Formula, Space group, System, Functional, Result
bixbyite In2O3, Ia-3, "P on O's site, charge +1", r2SCAN, "q_Bader(In) at 3.3 Å from the defect centre (mean of 2 atoms, higher-valued of 2 distinct sets there) 1.94 e; ⟨q_Bader⟩ over 2 O atoms at 3.4 Å from the defect centre -1.27 e; ⟨q_Bader⟩ over 2 O atoms at 3.5 Å from the defect centre -1.28 e; In Bader charge (one atom, 3.5 Å from the defect center) 1.93 e; O Bader charge (one atom, 3.8 Å from the defect center) -1.27 e; In Bader charge (one atom, 4.2 Å from the defect center) 1.91 e"
single In atom on free-standing ML 1H-MoS2 with a pair of nearest-neighbour vacant S columns, -, where it lands, r2SCAN+rVV10, Bader charge of In 0.56 e; Hirshfeld magnetic moment of In 0.01 Bohr magnetons; M_tot 1 Bohr magnetons; shortest In–Mo interatomic distance 3.31 Å
InGaZnO4, P2/m, "Zn on In's site, Ga and Zn ordered in rows, charge -1, on the In site with 6 O at 2.15 to 2.21 Å, atom: In with 6 O at 2.16 to 2.24 Å, 3.2 Å from the defect", r2SCAN, ground-state Bader charge of In 1.94 e; defect-induced change in the Bader charge on indium 0.00 e
InP, -, "Si-for-P substitution, charge -1", r2SCAN, ⟨q_Bader⟩ over 4 In atoms at 2.5 Å from the defect centre 0.65 e; ⟨q_Bader⟩ over 11 P atoms at 4.2 Å from the defect centre -0.83 e